DFT results

Calculations on an O atom (bonded to 2 In and 2 Ga; to 1 In and 2 Ga without the defect; 3.60 Å from the defect) at interstitial H (charge -1; as a hydroxyl; nearest metals Zn at 2.6 Å, In at 2.7 Å, In at 2.7 Å, In at 2.7 Å and In at 2.9 Å) in a-InGaZnO₄ (cooling rate 270 K/ps) with r²SCAN (remark: not checked against measurements; a learned potential made the glass; it may ionize in a larger cell; metals trap two of the electrons, and in HSE06 such forms are almost never as stable as charge +1; without the cell's charged background, about 0.2 eV higher per unit of positive charge; with the core hole its sign may differ) yield an initial-state O 1s binding-energy shift (relative to its element's mean in the defect-free film) of -0.39 eV and an initial-state O 1s binding-energy shift (relative to the same atom without the defect) of -0.15 eV.